First-principles data

According to optB88-vdW//rev-vdW-DF2, the reaction Ru(Me-amd)2(CO)2* → Ru(Me-amd)(CO)2* + Me-amd* on Ru(0001) precovered with 1.9 Me-amd per nm² (1.59 nm² cell, Me-amd: N,N'-dimethylacetamidinate) (remark: the same calculation in rev-vdW-DF2 missed its lab check on clean surfaces' barriers; the clean surface was searched harder than the layer; it binds differently on the clean surface) has a transition-state energy relative to that on the clean surface, both referenced to the gas phase of 1.26 eV.
According to RPBE//rev-vdW-DF2, the reaction HCHO* → CH2* + O* on Mo(110) precovered with 1.7 PhEt per nm² (1.75 nm² cell, PhEt: ethylbenzene) (remark: the search may have missed a lower arrangement of the layer; the clean surface's cell may differ in width) has a transition-state energy relative to that on the clean surface, both referenced to the gas phase of 0.33 eV.
At the rev-vdW-DF2 level, the reaction IrCp(CO)2* → IrCp(CO)* + CO* on Ir(111) precovered with 5.0 O per nm² (1.61 nm² of surface per periodic cell) (remark: this method missed its lab check on clean surfaces' barriers; it binds differently on the clean surface) shows a transition-state energy relative to that on the clean surface, both referenced to the gas phase of 0.92 eV.
According to rev-vdW-DF2, the reaction Rh(CH2CHCHCH2)(Cp)* + O* → Rh(CH2CHCCH2)(Cp)* + OH* on Rh(111) precovered with 10.2 O per nm² (1.57 nm² of surface per periodic cell) (remark: this method missed its lab check on clean surfaces' barriers; the barrier may be too high, as the path starts above the reactants' lowest state; the clean surface was searched harder than the layer; the clean surface's cell may differ in width; it binds differently on the clean surface) has a transition-state energy relative to that on the clean surface, both referenced to the gas phase of 2.50 eV.